- Mg4ZnO5 [I4/m]: GGA-PBEsol lowest optical phonon at the zone centre (negative if imaginary) 195.5 cm⁻¹, mean electronic relative permittivity 3.540, mean lattice thermal conductivity at 300 K 17.53 W/(m K), lattice thermal conductivity across the c axis at 300 K 17.34 W/(m K), lattice thermal conductivity along the c axis at 300 K 17.90 W/(m K), mean lattice thermal conductivity at 300 K with a single isotope of each element 18.08 W/(m K)
- MgCd2Te3 [Cmc21]: GGA-PBEsol (remark: doubtful) static permittivity 10
- Pb4SnS4Se [R-3m]: GGA-PBEsol volume 26 Å³ per atom
- ScNaS₂ [R3̄m]: optB86b-vdW calculated smallest direct gap 1.234 eV
- Ba2IrH5 [I4mm]: vdW-DF-C09 (remark: without LO-TO splitting) top optical phonon 1890 cm⁻¹
- Ga₂Se₂S [Cm]: HLE17 calculated band gap 1.1 eV
- GaNbO₄ (gallium orthoniobate) [Cmcm]: PET-MAD-S 1.6 (machine-learned potential) lowest optical phonon at the zone centre (negative if imaginary) 123.7 cm⁻¹
- TaNbV₄ [F4̄3m]: GGA-PBEsol Poisson's ratio (Hill average) 0.423, longitudinal speed of sound in a polycrystal 5.269 km/s, transverse speed of sound in a polycrystal 1.922 km/s, elastic Debye temperature 265.5 K
- RuPt3 [I4/mmm]: GGA-PBEsol resistivity from phonons at 300 K (in the basal plane) 8.118 μΩ cm, resistivity from phonons at 300 K (along c) 15.90 μΩ cm, electron-phonon coupling constant λ 0.327, electrons' mean free path at 300 K 6.605 nm
- La₂AsTe [P4/mmm]: MS0 density of states within about 0.2 eV of the Fermi level 0.378 states/eV per atom, mean Fermi velocity 6.962 10⁵ m/s
- RbInSe [Cmcm], +2% [010] uniaxial strain: vdW-DF2 volume 40 Å³ per atom
- Sc₇GaN₈ [P4/mmm]: HSE energy of formation -1.8 eV per atom
- VMo [Fd3̄m]: PET-OMAD-S (machine-learned potential) lowest optical phonon at the zone centre (negative if imaginary) 227.5 cm⁻¹
- Sc₃AlN₄ [I4/mmm], (001)-plane biaxial strain: +1%, cell clamped out of plane: HSE mean distance to the nearest neighbour 2.151 Å, shortest distance from Sc to its first shell of neighbours 2.181 Å, longest distance from Sc to its first shell of neighbours 2.278 Å
- ScRhCuAl [F4̄3m]: GGA-PBEsol (remark: without LO-TO splitting) top optical phonon 291 cm⁻¹
- Cd₂Zn₂STe₃ [Amm2]: r2SCAN+SOC volume 29 Å³ per atom